DFT results

When (B, Lu) co-doped layered hexagonal AlN with 16.7% B and 16.7% Lu on the cation sites, layers held flat (relaxed lattice parameters and positions (zero stress), one Al32B8Lu8N48 SQS, no configurational averaging) is calculated with DFT-LDA (remark: not checked against measurements), the relative energy with respect to the wurtzite phase is 217.5 meV per formula unit.
When the second transition state in the aqueous cleavage of the Si-O bond of Si(C6H5)(OH)2-OSiH3 (a cluster model of a low-k film or a silane's monolayer) by HF (3 further explicit waters, etchant at 1 mol/L, associative path; at this point: H transfer) is calculated with ωB97M-V/SMD//B3LYP-D4, the Wiberg bond order (WBO) of the silicon–oxygen bond to the leaving group is 0.41, the q_IAO(central Si) is 1.82 e and the net atomic charge of the leaving O from IAO population analysis is -0.91 e.
We ran LAK on r2SCAN geometries on a Zn atom (bonded to 5 O; to 4 O without the defect; 2.66 Å from the defect) at interstitial H (charge -1; as a hydroxyl; nearest metals Zn at 2.5 Å, Zn at 2.7 Å, In at 2.7 Å, In at 3.0 Å and In at 3.0 Å) in a-In-Zn-O (cation ratio In:Zn = 2:1) (remark: such values missed their lab check; a learned potential made the glass; the structure isn't a minimum in HSE06; it may ionize in a larger cell; metals trap two of the electrons, and in HSE06 such forms are almost never as stable as charge +1; includes a lasting rearrangement of the glass) and found that its nuclear quadrupole coupling constant C_Q of ⁶⁷Zn is -25.0 MHz.
When the (Cl_O–Ge_Zr) defect complex in monoclinic zirconia (P21/c) (charge 0, spin 1/2, on the O site with 3 Zr at a mean 2.09 Å, about C1 symmetry, nucleus: O with 1 Ge at 1.86 Å and 3 Zr at 2.15 to 2.29 Å, 1.86 Å from the atom with the most spin) is calculated with PBEsol on HSE06 geometries (remark: this charge is never the stable one), the isotropic ¹⁷O HFCC is -43.7 MHz, the anisotropic part b of the ¹⁷O hyperfine interaction (A∥ = a_iso + 2b) is -8.22 MHz, the ¹⁷O NQCC is -3.42 MHz and the atomic spin population (Voronoi partitioning) is 0.057 electrons.
When a surface Ge atom (bonded to H and 3 Ge; 0.4 Å below the adsorbate-free surface's top heavy atom) beside the adsorbed product of the step N2H4 → NHNH2* + H* (N2H4 dissociates at a bond to H) on bare Ge(100) p(2×2) surface with tilted dimers (adsorbate coverage of 0.78 per nm²) is calculated with r2SCAN on r2SCAN+rVV10 geometries (remark: the product may have lower forms), the net Bader charge of the germanium atom in the ground state is 0.24 e and the final-state partial charge on Ge from Bader analysis, including the charge of the core hole is -0.02 e.
When an O atom (bonded to 3 Ga and 1 Zn; 2.31 Å from the defect) at an O vacancy holding one H (charge +1; as H on metal; the missing O was bonded to 1 In, 1 Ga and 2 Zn; nearest metals Zn at 1.9 Å, Zn at 1.9 Å, In at 2.2 Å, Ga at 2.5 Å and Ga at 3.6 Å) in amorphous In-Ga-Zn-O (In:Ga:Zn = 1:4:1) is calculated with HSE06 on r2SCAN geometries (remark: such values missed their lab check; a learned potential made the glass), the ¹⁷O quadrupole coupling C_Q (eQV_zz/h) is 1.42 MHz.
When the (B_Ge–F_i) defect complex in zinc-blende SiGe (F-43m) (an ordered alloy, charge -1, spin 1/2, about Cs symmetry, nucleus: Ge with 4 Si at 2.40 to 2.41 Å, 3.25 Å from the atom with the most spin) is calculated with PBEsol on HSE06 geometries (remark: this charge is never the stable one; probably depends on the cell's size), the atomic spin population (Voronoi partitioning) is 0.020 electrons.
We ran HSE06 ΔSCF on r2SCAN+rVV10 geometries on a Si atom (bonded to 3 Cl and Si) of intact adsorbed Si2Cl6 on bare monoclinic HfO2(001) (coverage 0.95 per nm²) (remark: not checked against measurements; the surface is metastable, as it has a lower form; at best metastable, as a reacted form is lower) and found that its Si 2p3/2 XPS chemical shift referenced to the Si atom bonded to Si and 3 Cl in the free Si2Cl6 molecule is -1.70 eV.